amorphous phase of In-Ga-Zn-O with 2:3:1 cation stoichiometry, O atom (bonded to 2 In and 1 Ga; 2.67 Å from the defect) at an O vacancy holding two H (charge 0; as two H on metals; the missing O was bonded to 1 In and 2 Ga; nearest metals In at 1.9 Å, Ga at 2.0 Å, Ga at 2.5 Å, Ga at 3.2 Å and Ga at 3.6 Å) | r2SCAN (remark: such values missed their lab check; a learned potential made the glass; includes a lasting rearrangement of the glass) | C_Q(¹⁷O) 4.50 MHz | asymmetry parameter of the nuclear quadrupole interaction 0.78
amorphous In-Ga-O with In:Ga = 2:1, O atom (bonded to 2 In and 1 Ga at 1.83 to 2.13 Å), quenched structure 6, no defects | r2SCAN with semicore states (remark: such values missed their lab check; a learned potential made the glass) | C_Q(¹⁷O) 4.83 MHz
amorphous phase of In-Ga-Zn-O with 2:1:3 cation stoichiometry, O atom (bonded to 1 Ga and 2 Zn; 3.86 Å from the defect) at interstitial H (charge -1; as H on metal; nearest metals Ga at 1.6 Å, In at 1.9 Å, Zn at 2.7 Å, Zn at 3.0 Å and Ga at 3.2 Å) | LAK on r2SCAN geometries (remark: such values missed their lab check; a learned potential made the glass; usually not the lowest form at this charge) | C_Q(¹⁷O) 3.31 MHz
amorphous In-Zn-O with In:Zn = 2:1, O atom (bonded to 3 In and 1 Zn at 2.05 to 2.27 Å), quenched structure 4, no defects | LAK on r2SCAN geometries (remark: such values missed their lab check; a learned potential made the glass) | C_Q(¹⁷O) 3.39 MHz